When the (010) facet of ordered Hf$_{0.5}$Ti$_{0.5}$Si (space group P2$_1$/m) (7.4 Å thick layer) is calculated with GGA-PBE, the density of states within about 0.2 eV of the Fermi level is 0.589 states/eV per atom.